{"formula": "sodium hexafluorophosphate", "sg": "R3̄m", "xc": "HSE06", "calculated Eg [eV]": 9.59}
{"formula": "NaCl-type tin selenide", "xc": "r2SCAN", "net spin moment [μB per atom]": 0.00}